Computed values

- InGa3N4 [Pmm2]: WC (remark: doubtful: it includes the strain energy of another functional's geometry) formation energy per atom -0.34 eV/atom
- Au5Tl [Cmmm]: r²SCAN (remark: without LO-TO splitting) highest phonon wavenumber at q = 0 (without LO–TO splitting) 120 1/cm
- NaAgCaPbCl6 [No. 146]: LDA (remark: doubtful) mh* (harmonic average over directions) 5.150 m₀
- Zr4SiC2S [P-6m2]: rSCAN DOS near EF (about ±0.2 eV) 0.355 states/eV per atom
- CsAuZnSe2 [No. 67]: MACE-MPA-0 (machine-learned potential) volume 31.4 A^3/atom
- TaRhCo [P63/mmc]: r²SCAN volume 13.7 A^3/atom
- ScPOTeSe2 [No. 1]: r²SCAN (remark: doubtful) static dielectric constant κ 12.3
- ordered In0.8Al0.2P [No. 44]: GGA-PBEsol incompressibility 70 GPa
- GdVO4 [No. 125], uniaxially strained by -3% along [110], zero transverse strain: GGA-PBEsol mean NN distance 1.828 Å, distance from gadolinium to the closest atom in its first coordination shell 2.339 Å, first-shell Gd bond distance (max.) 2.373 Å
- SrCaNCl [No. 186]: r2SCAN+D4 volume 20.8 A^3/atom
- TaZr3Ti2N6 [No. 164]: GGA-PBEsol formation energy per atom -1.76 eV/atom
- AuCu5 [No. 123]: GGA-PBEsol cell length a 2.678 Å, cell parameter along the c axis 10.34 Å, mass per unit volume 11.52 g/cc, mean NN distance 2.520 Å
- Ta2Ti3Mn [R-3m]: r²SCAN volume 16.0 A^3/atom
- In3Ga2As5 [Imm2]: HISS calculated electronic band gap 1.05 eV
- Cs2SnCl2Br2 [I4/mmm]: r²SCAN (remark: without LO-TO splitting) highest phonon wavenumber at q = 0 (without LO–TO splitting) 120 1/cm
- VRu3 [Pm-3m]: GGA-PBEsol (remark: doubtful: the k-mesh, or the interpolation on it, may be too coarse; without LO-TO splitting) highest phonon wavenumber at q = 0 (without LO–TO splitting) 204 1/cm